the vanadium chromium gallium carbide VCrGaC [#156] (P3m1 order with 33% unlike pairs) was studied in OFR2 (remark: doubtful: it includes the strain energy of another functional's geometry), where its total energy with respect to the P63mc-ordered phase equals 1.159 meV/atom. intermetallic TaNbCo4 [#164] (P-3m1 order with 38% unlike pairs) was studied in HSE06 (remark: doubtful: it includes the strain energy of another functional's geometry), where its total energy with respect to the P63mc-ordered phase equals 5.155 meV/atom. Within r2SCAN50, Ga4SbAs3 [Cmc21] (remark: doubtful: it includes the strain energy of another functional's geometry) is found to have a total energy with respect to the P63mc-ordered phase of 3.985 meV/atom. SbSeBr [#156] (P3m1 order with 12% unlike pairs) was studied in HSE06+D3(BJ) (remark: doubtful: it includes the strain energy of another functional's geometry), where its total energy with respect to the P63mc-ordered phase equals 183.3 meV/atom. Ga2TeS [#187] (P3m1 order with 0% unlike pairs) was studied in PBEsol+D3(BJ) (remark: doubtful: it includes the strain energy of another functional's geometry), where its total energy with respect to the P63mc-ordered phase equals -3.082 meV/atom.